[r²SCAN] P on a Co site at the Σ5 (310)[001] symmetric tilt grain boundary of CaF2-type CoSi₂, one impurity atom per 0.89 nm² (remark: not checked against measurements): segregation energy from a substitutional site in bulk CoSi2 (negative if bound) (most stable site) = -0.59 eV